{"formula": "Ca2Cu3ZnGe4", "sg": "P-4m2", "case": "neutral Ca vacancy, 30-atom cell, from the pure elements", "xc": "HSE06", "remark": "doubtful: it includes the strain energy of another functional's geometry", "defect formation energy [eV]": 3.6}
{"formula": "magnesium yttrium nitride MgY3N", "sg": "Pm-3m", "case": "neutral oxygen interstitial defect (O_i), pure-element reservoirs, 40-atom supercell", "xc": "SevenNet-0 (machine-learned potential)", "defect formation energy [eV]": -5.5}
{"formula": "TiAgAl3 intermetallic", "sg": "R3m", "case": "neutral aluminum vacancy (V_Al) (next to 3 Ag and 9 Al), pure-element reservoirs, 35-atom supercell", "xc": "PBEsol", "defect formation energy [eV]": 1.2}
{"formula": "Pt3S2Se3Te", "sg": "P3m1", "case": "neutral selenium interstitial (Se_i), pure-element reservoirs, 36-atom supercell", "xc": "BEEF-vdW", "remark": "doubtful: it includes the strain energy of another functional's geometry", "defect formation energy [eV]": 2.6}
{"formula": "V3Ir4Al8", "sg": "Pm-3m", "case": "neutral Ir vacancy (14-fold site), 30-atom cell, from the pure elements", "xc": "MS-PBEl", "remark": "doubtful: it includes the strain energy of another functional's geometry", "defect formation energy [eV]": 4.3}
{"formula": "sodium mercury bromide Na2HgBr4", "sg": "Cmmm", "case": "neutral antisite mercury on the sodium sublattice (Hg_Na), pure-element reservoirs, 28-atom supercell", "xc": "LDA", "remark": "doubtful", "defect formation energy [eV]": 3.5}
{"formula": "Ag4Zn2Al", "sg": "Cmmm", "case": "neutral Ag interstitial, 28-atom cell, from the pure elements", "xc": "LDA", "remark": "doubtful: it includes the strain energy of another functional's geometry", "defect formation energy [eV]": -0.6}
{"formula": "As2Cl2Hg3", "sg": "P-1", "case": "neutral chlorine vacancy (V_Cl), pure-element reservoirs, 35-atom supercell", "xc": "r2SCAN+D3(BJ)", "defect formation energy [eV]": 2.8}
{"formula": "Cs2LaLuS4", "sg": "P-3m1", "case": "neutral O interstitial, 32-atom cell, from the pure elements", "xc": "r2SCAN", "defect formation energy [eV]": -0.9}
{"formula": "Ca5P2Sb", "sg": "I4/mcm", "case": "neutral antisite antimony on the calcium sublattice (Sb_Ca) (3-fold site), pure-element reservoirs, 32-atom supercell", "xc": "vdW-DF3-opt2", "remark": "doubtful: it includes the strain energy of another functional's geometry", "defect formation energy [eV]": 1.8}
{"formula": "AuCoO2", "sg": "R-3m", "case": "neutral Au-on-Co antisite, 28-atom cell, from the pure elements", "xc": "HSE06", "remark": "doubtful: it includes the strain energy of another functional's geometry", "defect formation energy [eV]": 7.2}
{"formula": "Co5Ni4 intermetallic", "sg": "I4/mmm", "case": "neutral cobalt vacancy (V_Co) (next to 6 Co and 6 Ni), cobalt-rich, 27 atoms/cell", "xc": "r2SCAN", "defect formation energy [eV]": 1.8}
{"formula": "Ca2Ag intermetallic", "sg": "Pnma", "case": "neutral antisite calcium on the silver sublattice (Ca_Ag), calcium-rich, 24 atoms/cell", "xc": "optPBE-vdW", "remark": "doubtful: it includes the strain energy of another functional's geometry", "defect formation energy [eV]": 0.9}
{"formula": "Pb2SeSnTe2", "sg": "P1", "case": "neutral selenium vacancy (V_Se) (next to 4 Pb and 2 Sn), pure-element reservoirs, 24-atom supercell", "xc": "LDA", "remark": "doubtful: it includes the strain energy of another functional's geometry", "defect formation energy [eV]": 2.3}
{"formula": "Si7C5", "sg": "Pm", "case": "neutral C vacancy (site 5 of 5), 24-atom cell, C-rich", "xc": "r2SCAN", "defect formation energy [eV]": 1.6}
{"formula": "Ba2Se3", "sg": "Cmc21", "case": "neutral Se interstitial, 30-atom cell, Se-rich", "xc": "r2SCAN", "defect formation energy [eV]": -0.1}
{"formula": "HfSn2SiO8", "sg": "Immm", "case": "neutral Sn vacancy, 24-atom cell, from the pure elements", "xc": "LDA", "remark": "doubtful: it includes the strain energy of another functional's geometry", "defect formation energy [eV]": 11.7}
{"formula": "As6GaIn6P", "sg": "Imm2", "case": "neutral arsenic vacancy (V_As) (site 6 of 6), pure-element reservoirs, 28-atom supercell", "xc": "PBEsol", "defect formation energy [eV]": 2.0}
{"formula": "titanium phosphide Ti4P3", "sg": "I-43d", "case": "neutral nitrogen interstitial defect (N_i), phosphorus-rich, 28 atoms/cell", "xc": "r2SCAN", "defect formation energy [eV]": 1.2}
{"formula": "alpha-BiO5PbV", "case": "neutral antisite bismuth on the vanadium sublattice (Bi_V), pure-element reservoirs, 32-atom supercell", "xc": "r2SCAN+rVV10", "defect formation energy [eV]": 7.7}
{"formula": "magnesium ruthenium phosphide Mg2Ru2P", "sg": "C2/m", "case": "neutral oxygen interstitial defect (O_i), pure-element reservoirs, 30-atom supercell", "xc": "LDA", "remark": "doubtful: it includes the strain energy of another functional's geometry", "defect formation energy [eV]": -3.0}
{"formula": "CrNi7 intermetallic", "sg": "Fm-3m", "case": "neutral nickel vacancy (V_Ni) (next to 2 Cr and 10 Ni), nickel-rich, 32 atoms/cell", "xc": "PBEsol", "defect formation energy [eV]": 1.8}
{"formula": "TaW6Al", "sg": "P4/mmm", "case": "neutral Al vacancy, 32-atom cell, from the pure elements", "xc": "r2SCAN", "defect formation energy [eV]": 3.3}
{"formula": "PtSeTe", "sg": "P-3m1", "case": "neutral platinum vacancy (V_Pt) (next to 3 Se and 3 Te), pure-element reservoirs, 36-atom supercell", "xc": "rVV10", "defect formation energy [eV]": 1.9}
{"formula": "Co6ZrSi4", "sg": "P-6m2", "case": "neutral Si vacancy (6-fold site), 33-atom cell, from the pure elements", "xc": "LDA", "remark": "doubtful: it includes the strain energy of another functional's geometry", "defect formation energy [eV]": 4.5}
{"formula": "I2NbSe2", "case": "neutral selenium vacancy (V_Se) (site 1 of 2) in a sheet, pure-element reservoirs, 30-atom supercell", "xc": "vdW-DF-cx", "remark": "doubtful: it includes the strain energy of another functional's geometry", "defect formation energy [eV]": 0.6}
{"formula": "HfSn2S3Se3", "case": "neutral S vacancy (next to 1 Hf and 2 Sn) in a sheet, 27-atom cell, from the pure elements", "xc": "HSE06", "remark": "doubtful: it includes the strain energy of another functional's geometry", "defect formation energy [eV]": 2.1}
{"formula": "TaMo3S4Te4", "sg": "Pm", "case": "neutral Te vacancy (site 2 of 4), 24-atom cell, from the pure elements", "xc": "HSE06", "remark": "doubtful: it includes the strain energy of another functional's geometry", "defect formation energy [eV]": 1.9}
{"formula": "YbHg intermetallic", "sg": "Pm-3m", "case": "neutral mercury interstitial (Hg_i), ytterbium-rich, 32 atoms/cell", "xc": "optPBE-vdW", "remark": "doubtful: it includes the strain energy of another functional's geometry", "defect formation energy [eV]": 3.6}
{"formula": "AgCu2 intermetallic", "sg": "Fd-3m", "case": "neutral copper vacancy (V_Cu), silver-rich, 24 atoms/cell", "xc": "r2SCAN", "defect formation energy [eV]": 1.0}
{"formula": "Y3Zn2Al3 intermetallic", "sg": "Cmcm", "case": "neutral yttrium interstitial (Y_i), pure-element reservoirs, 48-atom supercell", "xc": "r2SCAN", "defect formation energy [eV]": 2.0}
{"formula": "Y3RhZn2 intermetallic", "sg": "P4/mmm", "case": "neutral yttrium vacancy (V_Y) (14-fold site), pure-element reservoirs, 24-atom supercell", "xc": "r2SCAN", "defect formation energy [eV]": 2.3}